Computed values

Within r²SCAN, Nb3ZrS6 (P6322) is found to have a magnetisation of 0.061 T and a spin polarisation at Fermi level of 98 %.